crystal & symmetry & case & method & result \\
\hline
CaRuPb2O6 & P21/c & neutral O vacancy (site 1 of 3), 40-atom cell & DFT-PBEsol & average DOS within approximately ±0.4 eV of the Fermi level 0.397 states/eV per atom; spin polarization P close to the Fermi level 6.87 %; net spin magnetic moment per cell 7.594 μB; largest local spin magnetic moment μ$_{spin}$ 1.109 μB \\
orthorhombic RhPt$_{2}$Zn & Cmmm, no. 65 & iron on the rhodium site ($\mathrm{Fe_{Rh}}$), 1 out of 8 & BEEF-vdW & average DOS within approximately ±0.4 eV of the Fermi level 0.751 states/eV per atom; spin polarization P close to the Fermi level -1.52 %; net spin magnetic moment per cell 2.252 μB; largest local spin magnetic moment μ$_{spin}$ 2.957 μB \\
tetragonal Ca$_{4}$MgAg$_{5}$ & P4/mmm, no. 123 & strontium on the calcium site ($\mathrm{Sr_{Ca}}$) (8-fold site), 1 out of 16 & vdW-DF-C09 & average DOS within approximately ±0.4 eV of the Fermi level 0.558 states/eV per atom \\
Pt2AgB & P21/m & Pb substituting for Ag, 1 in 8 & DFT-r2SCAN & average DOS within approximately ±0.4 eV of the Fermi level 0.269 states/eV per atom \\